First-principles data

[optB88-vdW] BaLaNO [No. 29]: conduction-band effective mass = 0.40 m_e
[rev-vdW-DF2] BiSbSTeSe [No. 8]: conduction-band effective mass = 0.37 m_e